First-principles data

We ran r²SCAN ΔSCF on a Zn atom (neighbours O at 1.92, 1.95, 2.02 and 2.17 Å; nearest metal Ga at 2.75 Å; 2.46 Å from the defect) at interstitial H (charge +1; as a hydroxyl; nearest metals Zn at 2.5 Å, Zn at 2.5 Å, In at 2.7 Å, In at 2.7 Å and In at 2.7 Å) in amorphous oxide with a metal composition of In:Ga:Zn = 1:1:2 (remark: not checked against measurements; a learned potential made the glass; includes a lasting rearrangement of the glass; without the cell's charged background, about 0.2 eV higher per unit of positive charge) and found that its core-level Zn 2p binding-energy shift (relative to its element's mean in the defect-free film) is 0.00 eV.
We ran HSE06 ΔSCF on a Zn atom (bonded to 2 O at 2.07 to 2.19 Å and 1 Hf at 3.23 Å; 1.7 Å from the defect's centre; 1.9 Å into the amorphous HfO2 from the interface) at an O vacancy (charge 0; 3.1 Å into the amorphous HfO2 from the interface) in a stack of non-crystalline HfO2 layer over a non-crystalline InGaZn4O7 underlayer (remark: atoms' shifts narrowly missed their lab check; one small model of the interface; includes a wider rearrangement of the stack; includes this model's interface dipole) and found that its core-level Zn 2p binding-energy shift (relative to the mean line inside the amorphous InGaZn4O7 without the defect) is -0.74 eV.
When a Zn atom (with a share of the trapped electrons; neighbours O at 1.92 and 2.06 Å; nearest metal Zn at 2.54 Å; 2.66 Å from the defect) at an O vacancy holding one H (charge -1; as H on metal; the missing O was bonded to 1 In and 3 Zn; nearest metals Zn at 2.2 Å, Zn at 2.2 Å, Zn at 2.2 Å, In at 2.3 Å and Zn at 2.7 Å) in non-crystalline In-Zn oxide of metal composition In:Zn = 1:1 is calculated with HSE06 ΔSCF on r²SCAN geometries (remark: not checked against measurements; a learned potential made the glass; it may ionize in a larger cell; metals trap two of the electrons, and in HSE06 such forms are almost never as stable as charge +1; without the cell's charged background, about 0.2 eV higher per unit of positive charge), the core-level Zn 2p binding-energy shift (relative to its element's mean in the defect-free film) is 0.48 eV.
When the nearest metal to an H on metal at an O vacancy holding one H (charge +1) in amorphous In-Ga-Zn oxide (In:Ga:Zn = 1:3:2) is calculated with LAK ΔSCF on r²SCAN geometries (remark: not checked against measurements; a learned potential made the glass; without the cell's charged background, about 0.2 eV higher per unit of positive charge), the core-level Zn 2p binding-energy shift (relative to its element's mean in the defect-free film, mean over 4 sites where that is Zn) is 0.33 eV, the core-level Zn 2p binding-energy shift (relative to its element's mean in the defect-free film, lowest of 4 sites where that is Zn) is 0.16 eV and the core-level Zn 2p binding-energy shift (relative to its element's mean in the defect-free film, highest of 4 sites where that is Zn) is 0.54 eV.
We ran r²SCAN ΔSCF on a Zn atom (neighbours O at 1.94, 1.99 and 2.01 Å; H at 1.68 Å; nearest metal Zn at 2.94 Å; 1.68 Å from the defect) at an O vacancy holding two H (charge +2; as one H on metal and a hydroxyl; the missing O was bonded to 2 In and 2 Zn; nearest metals Zn at 1.9 Å, In at 2.4 Å, Zn at 2.7 Å, In at 2.7 Å and Zn at 3.1 Å) in non-crystalline In-Zn oxide of metal composition In:Zn = 1:2 (remark: not checked against measurements; a learned potential made the glass; without the cell's charged background, about 0.2 eV higher per unit of positive charge) and found that its core-level Zn 2p binding-energy shift (relative to its element's mean in the defect-free film) is 0.44 eV.
We ran r²SCAN ΔSCF on a random atom in amorphous In-Ga-Zn oxide (In:Ga:Zn = 5:1:3) (defect-free) (remark: not checked against measurements; a learned potential made the glass) and found that its core-level Zn 2p binding-energy shift (relative to its element's mean in the defect-free film, highest of 12 sites) is 0.57 eV, its scatter (1σ) of the core-level Zn 2p binding-energy shift (over 12 sites) is 0.25 eV, its core-level Zn 2p binding-energy shift (relative to its element's mean in the defect-free film, mean over the 9 sites where it's bonded to 4 O) is -0.05 eV and its core-level Zn 2p binding-energy shift (relative to its element's mean in the defect-free film, mean over the 3 sites where it's bonded to 5 O) is -0.12 eV.
When a Zn atom (with a share of the trapped electrons; neighbours O at 1.97, 2.02 and 2.22 Å; nearest metal Ga at 2.44 Å; 2.02 Å from the defect) at an O vacancy with one H 2.4 Å away (charge -1; as H on metal; the missing O was bonded to 3 Ga; the metals nearest to the vacant site are Ga at 1.4 Å, Zn at 2.0 Å, Ga at 2.3 Å, Zn at 3.0 Å and Ga at 3.2 Å) in amorphous oxide with a metal composition of In:Ga:Zn = 1:2:1 is calculated with HSE06 ΔSCF on r²SCAN geometries (remark: not checked against measurements; a learned potential made the glass; metals trap two of the electrons, and in HSE06 such forms are almost never as stable as charge +1; without the cell's charged background, about 0.2 eV higher per unit of positive charge), the core-level Zn 2p binding-energy shift (relative to its element's mean in the defect-free film) is 0.05 eV.
We ran r²SCAN ΔSCF on the (Ga_i–Zn_Ga) defect complex in β-gallium oxide [#12] (charge +2, on the Ga site with 4 O at 1.84 to 1.87 Å, atom: Zn with 4 O at 1.85 to 2.00 Å and 1 Ga at 2.45 Å, part of the defect) (remark: such values missed their lab check, which had only other elements) and found that its core-level Zn 2p binding-energy shift (relative to Zn on Ga's site at charge -1) is 2.34 eV, its initial-state part of the Zn 2p shift (relative to Zn on Ga's site at charge -1) is 2.94 eV and its final-state (screening) part of the Zn 2p shift (relative to Zn on Ga's site at charge -1) is -0.60 eV.
We ran r²SCAN ΔSCF on a Zn atom (with a share of the trapped electrons; neighbours O at 2.03, 2.06 and 2.07 Å; nearest metal Ga at 2.56 Å; 1.42 Å from the defect) at an O vacancy (charge 0; the missing O was bonded to 1 Ga and 3 Zn; nearest metals Zn at 1.4 Å, Ga at 1.6 Å, Zn at 2.4 Å, Zn at 2.6 Å and Zn at 3.3 Å) in amorphous In-Ga-Zn oxide (In:Ga:Zn = 1:3:6) (remark: not checked against measurements; a learned potential made the glass; includes a lasting rearrangement of the glass) and found that its core-level Zn 2p binding-energy shift (relative to its element's mean in the defect-free film) is 0.01 eV.
We ran r²SCAN ΔSCF on the metal atom (of those within 4 Å) whose 1s level changes most at an O vacancy (charge +2) in a-InGaZnO4 cooled at a rate of 270 × 10¹² K/s (remark: not checked against measurements; a learned potential made the glass; without the cell's charged background, about 0.2 eV higher per unit of positive charge; some sites include a lasting rearrangement of the glass) and found that its core-level Zn 2p binding-energy shift (relative to its element's mean in the defect-free film, mean over 12 sites where that is Zn) is 0.52 eV, its core-level Zn 2p binding-energy shift (relative to its element's mean in the defect-free film, lowest of 12 sites where that is Zn) is -0.32 eV, its core-level Zn 2p binding-energy shift (relative to its element's mean in the defect-free film, highest of 12 sites where that is Zn) is 0.95 eV and its core-level Zn 2p binding-energy shift (relative to its element's mean in the defect-free film, mean over the 7 sites where it's bonded to 4 O) is 0.48 eV.
When the nearest metal to an H on metal at an O vacancy holding one H (charge -1; with two electrons trapped on metals) in amorphous oxide with a metal composition of In:Ga:Zn = 1:4:1 is calculated with HSE06 ΔSCF on r²SCAN geometries (remark: not checked against measurements; a learned potential made the glass; without the cell's charged background, about 0.2 eV higher per unit of positive charge; some sites may ionize in a larger cell; some sites include a lasting rearrangement of the glass; most sites are probably less stable than at charge +1), the core-level Zn 2p binding-energy shift (relative to its element's mean in the defect-free film, lowest of 6 sites where that is Zn) is -0.68 eV, the core-level Zn 2p binding-energy shift (relative to its element's mean in the defect-free film, highest of 6 sites where that is Zn) is 0.49 eV, the core-level Zn 2p binding-energy shift (relative to its element's mean in the defect-free film, mean over the 3 sites where it's bonded to 3 O and 1 H) is 0.08 eV and the core-level Zn 2p binding-energy shift (relative to its element's mean in the defect-free film, mean over the 3 sites where it's bonded to 4 O and 1 H) is -0.11 eV.
When a Zn atom (with a share of the trapped electrons; neighbours O at 1.99, 2.10 and 2.35 Å; nearest metal Ga at 2.37 Å; 3.24 Å from the defect) at an O vacancy holding one H (charge -1; as H on metal; the missing O was bonded to 2 Ga and 2 Zn; nearest metals Ga at 1.6 Å, Ga at 2.1 Å, Zn at 2.4 Å, Zn at 3.3 Å and Zn at 3.4 Å) in non-crystalline Ga-Zn oxide of metal composition Ga:Zn = 2:1 is calculated with HSE06 ΔSCF on r²SCAN geometries (remark: not checked against measurements; a learned potential made the glass; metals trap two of the electrons; includes a lasting rearrangement of the glass; without the cell's charged background, about 0.2 eV higher per unit of positive charge), the core-level Zn 2p binding-energy shift (relative to its element's mean in the defect-free film) is 0.01 eV.